Calculated properties

K₂TaSbO₆ in #166 by r2SCAN -> enthalpy of formation -2.33 eV/atom